Computed values

When ordered SnPtS2Te0.5Se1.5 [Cm] is calculated with rVV10, the V/N is 23.9 Å^3/atom.